Computed values

Q: What does r²SCAN-D4//ωB97X-D3(BJ) give for the gas-phase dissociative ionization e⁻ + MoO2Cl2(NHMe2) → MoO2Cl(NHMe2) + Cl⁺ + 2 e⁻ (remark: not checked against measurements)?
A: The thermochemical threshold energy at 0 K is 16.63 eV.